Cs₂KScAs₂ (Ibam, orthorhombic) by r2SCAN+rVV10 -> effective mass of holes in the c direction 0.45 mₑ, hole effective mass along a 1.4 mₑ, hole mass along the b-axis 36 mₑ
Li2HgGeF8 (C2/m) by r²SCAN -> hole effective mass at 9 degrees from the crystallographic a direction 1.1 mₑ, mh* (9° from c*) 1.6 mₑ
NaPb (I4₁/acd, tetragonal) by r²SCAN -> effective mass of holes in the a–b plane 0.20 mₑ, effective mass of holes in the c direction 0.11 mₑ
CeCdI6 (P-31m) by r2SCAN+rVV10 -> effective mass of holes in the a–b plane 1.2 mₑ, effective mass of holes in the c direction 1.7 mₑ
ErCrTeO₆ (P-31c, trigonal) by r2SCAN+U -> effective mass of holes in the a–b plane 4.0 mₑ, effective mass of holes in the c direction 5.4 mₑ
Y₆O₅F₈ (P1, triclinic) by r²SCAN -> hole mass along the b-axis 0.72 mₑ
CsRbGeO2S (C2/m) by r²SCAN -> hole mass along the b-axis 1.0 mₑ, mh* (5° from c*) 2.0 mₑ, hole effective mass at 5 degrees from the crystallographic a direction 6.3 mₑ
LaTiTa₃O₁₁ (C2, monoclinic) by r²SCAN -> hole mass along the b-axis 1.6 mₑ, hole effective mass at 6 degrees from the crystallographic a direction 6.9 mₑ, mh* (6° from c*) 41 mₑ
UP₂S₇ (Fddd, orthorhombic) by r2SCAN+rVV10 -> effective mass of holes in the c direction 3.1 mₑ, hole mass along the b-axis 3.6 mₑ, hole effective mass along a 5.3 mₑ
C6H4Br2 (P21/c) by r2SCAN+rVV10 -> hole mass 25° off [101] 1.7 mₑ, hole mass along the b-axis 9.6 mₑ, hole effective mass at 32 degrees from the crystallographic a direction 14 mₑ
Pa₂AmO₇ (R-3m, rhombohedral) by r²SCAN -> effective mass of holes in the a–b plane 2.2 mₑ
ordered Rb₁.₅K₀.₅OsO₄ (P-3m1, trigonal) by r²SCAN -> effective mass of holes in the a–b plane 17 mₑ, effective mass of holes in the c direction 47 mₑ
Ba₃Pb₂MgO₆ (P-3m1, trigonal) by r²SCAN -> effective mass of holes in the a–b plane 3.6 mₑ, effective mass of holes in the c direction 7.5 mₑ
Ba₂GeSe₄ (P2₁/m, monoclinic) by r2SCAN+rVV10 -> hole mass along the b-axis 0.21 mₑ, hole effective mass at 4° from the a* axis 3.3 mₑ, valence-band hole effective mass at an angle of 4° to c 5.5 mₑ
RaPtTeO6 (P312) by r²SCAN -> effective mass of holes in the a–b plane 8.9 mₑ, effective mass of holes in the c direction 5.7 mₑ
YCuZrS4 (Imma) by r²SCAN -> hole effective mass along a 0.29 mₑ, effective mass of holes in the c direction 0.82 mₑ, hole mass along the b-axis 1.9 mₑ